First-principles data

* amorphous Si0.8Al0.2O0.41N: r2SCAN+rVV10 (remark: a learned potential made the glass) average Born dynamical charge of aluminum 2.81 e, average Born dynamical charge of nitrogen -2.36 e, average Born dynamical charge of oxygen -2.01 e, average Born dynamical charge of silicon 3.25 e
* amorphous SiO2–ZrO2–CaO–B2O3 (57.8 mol% SiO2, 19.3 mol% ZrO2, 16 mol% CaO, 7 mol% B2O3): r2SCAN+rVV10 (remark: a learned potential made the glass) density 2.873 g cm⁻³, elastic modulus (E) 69.108 GPa, mean cation coordination number 4.554, mean bond distance 1.878 Å, ΔE_form -3.103 eV atom⁻¹